{"compound": "Ge–H bond oxidation in Ge(GeH3)(OH)2-H (Ge cluster model) by aqueous HO2⁻", "system": "multistep oxidation in 1 M etchant with 3 extra explicit solvent waters", "method": "r2SCAN-D4/SMD//B3LYP-D4", "remark": "this method missed its lab check", "Gibbs free energy of the reactant complex relative to the separated reactants at 25 °C [kJ mol⁻¹]": 1.2, "Gibbs energy of activation for TS1 measured from the separated reactants (Ge-O formation and H transfer, 25 °C) [kJ mol⁻¹]": 17.7, "ΔG of the adduct intermediate with respect to the separate reactants at 25 °C [kJ mol⁻¹]": 12.2, "relative Gibbs energy of TS2 at 25 °C (forming H–O, breaking Ge–H and O–O, separated reactants = 0) [kJ mol⁻¹]": 58.5, "ΔGPC relative to isolated reactants (T = 25 °C) [kJ mol⁻¹]": -375.7}
{"compound": "nitrogen incorporated in place of oxygen in the amorphous InGaZnO4 network", "system": "O position with first-shell Ga at 1.85, 1.86 Å and Zn at 2.11 Å in the undefected host, EF at the CB minimum, (1/2)N2 and (1/2)O2 as energy references", "method": "HSE06 hybrid DFT", "remark": "a learned potential made the glass; not checked against measurements, and a related check on crystals missed; one site in one model", "E^f (q = -1) [eV]": 3.69}
{"compound": "Si2H6/Ni(111), clean surface", "system": "1.20 intact molecules per nm²", "method": "r2SCAN+rVV10", "remark": "partly dissociated, with a bond stretched by over 18%; at best metastable, as a reacted form is lower in r2SCAN+rVV10", "shortest bond from adsorbate Si to surface Ni [angstrom]": 2.18, "shortest bond from adsorbate H to surface Ni [angstrom]": 1.55, "largest change in silicon-silicon bond length on adsorption [angstrom]": 0.583, "largest adsorption-induced change in Si-H bond length [angstrom]": 0.266}
{"compound": "amorphous Al2O3 film surface with an areal OH density of 7.2/nm²", "system": "reaction O-H* + AlMe3 → O-AlMe2* + CH4 (AlMe3 = trimethylaluminium) at a full inhibitor layer of acetic acid (bound by AcOH + OH* → C2H3O2* + H2O; 5.4 per nm²), less one molecule per cell,, surface cell area 1.11 nm², p = 10 Pa", "method": "transition-state theory on HSE06-D3(BJ)//r2SCAN+rVV10", "remark": "not checked against measurements; an unconfirmed saddle; one patch of a glass that a learned potential made; the reference layer relaxed to a lower form; the slab has a lower form; with estimated vibrations", "Arrhenius activation energy of the surface reaction starting from the adsorbed state at 250 °C [eV]": 1.08, "log10 of the forward rate constant from the adsorbed state (s⁻¹) at 250 °C": 2.7, "log10 of the back-reaction rate constant in s⁻¹ at 250 °C": -7.2, "log10 of the reaction probability per impingement at T = 250 °C": -2.7}
{"compound": "MoOF3* → MoF3* + O* on Mo(110)", "method": "harmonic transition-state theory on RPBE//rev-vdW-DF2", "remark": "the saddle has no imaginary mode on a rigid slab; an earlier saddle may be higher", "base-10 logarithm of the forward reaction rate constant in s⁻¹ at 200 °C": 8.1, "base-10 logarithm of the forward reaction rate constant in s⁻¹ at 300 °C": 8.9, "base-10 logarithm of the forward reaction rate constant in s⁻¹ at 400 °C": 9.5, "log10(k_rev/s⁻¹) at 300 °C, per site at unit coverages": 5.7}
{"compound": "the gas-phase dissociation ZrOF → ZrO + F", "method": "PBE0-D3(BJ)//ωB97X-D3(BJ)", "remark": "not checked against measurements; a ground state's spin is unsure", "0 K bond dissociation energy [eV]": 6.27}
{"compound": "the gas-phase dissociative ionization e⁻ + SiClBrI2 → SiClBrI + I⁺ + 2 e⁻", "method": "CCSD(T)//ωB97X-D3(BJ)", "remark": "not checked against measurements", "0 K thermochemical threshold energy [eV]": 13.16}
{"compound": "amorphous Si3N4 (4.3 NH2 and 4.3 NH per nm²) relative to amorphous SiO2 (4.1 OH per nm²)", "system": "initial uptake of HfCl4 after the inhibitor trimethoxy(propyl)silane (100 Pa; a full layer wherever it stays), precursor pressure of 10 Pa", "method": "transition-state theory on r2SCAN+rVV10 (no better than guessing on published processes)", "remark": "this method missed its lab check on sticking probabilities; first steps on ideal surfaces, not a film's selectivity; one patch of a glass that a learned potential made; the slab has a lower form; this approach missed its lab check on selectivity; uptake on Si3N4 may be too high", "log10 of the ratio of the uptake rate on Si3N4 to that on SiO2 at 150 °C": 0.0, "log10 of the ratio of the uptake rate on Si3N4 to that on SiO2 at 250 °C": 0.0, "log10 of the ratio of the uptake rate on Si3N4 to that on SiO2 at 350 °C": 0.0}
{"compound": "gas-phase dissociative electron attachment e⁻ + Ir(iPr-amd)(CO)2 → Ir(iPr-amd)(CO)⁻ + CO", "system": "iPr-amd: N,N'-diisopropylacetamidinato", "method": "PBE0-D3(BJ)//ωB97X-D3(BJ)", "remark": "not checked against measurements", "0 K thermochemical threshold energy [eV]": 1.83}
{"compound": "non-crystalline In-Zn oxide of metal composition In:Zn = 1:1", "system": "In atom (with a share of the trapped electrons; neighbours O at 2.08, 2.15, 2.26 and 2.31 Å; nearest metal In at 2.87 Å; 2.76 Å from the defect) at interstitial H (charge -1; as a hydroxyl; nearest metals Zn at 2.5 Å, Zn at 2.6 Å, Zn at 2.7 Å, In at 2.8 Å and Zn at 3.0 Å)", "method": "LAK on r2SCAN geometries", "remark": "such values missed their lab check, which had only other elements; a learned potential made the glass; it may ionize in a larger cell; metals trap two of the electrons, and in HSE06 such forms are almost never as stable as charge +1; includes a lasting rearrangement of the glass", "quadrupole coupling constant C_Q of ¹¹⁵In [MHz]": 186, "asymmetry ηQ of the quadrupole coupling tensor": 0.79}
{"compound": "bare Ge(100), with buckled dimers (p(2×2))", "system": "O atom (in ClMoO2; bonded to Mo, and to Ge of the surface) of the adsorbed product of the step MoO2Cl2 → MoO2Cl* + Cl*, coverage 0.78 per nm²", "method": "HSE06 ΔSCF on r2SCAN+rVV10 geometries", "remark": "its lab check passed, but had no case like this; the product may have lower forms; less sure, as electrons probably drifted into a level that the hole pulls down", "O 1s XPS peak position on a binding-energy scale zeroed at the adsorbate-free surface's vacuum level and calibrated with one measured line [eV]": 535.06}
{"compound": "W (110), bare", "system": "tetraisopropoxohafnium adsorbed on a full inhibitor layer of aniline (bound by aniline → C6H6N* + ½ H2; 2.0 per nm²), less one molecule per cell,, supercell area of 1.48 nm²", "method": "r2SCAN+rVV10", "remark": "not checked against measurements", "molecular adsorption energy (negative if bound) [eV]": -3.41}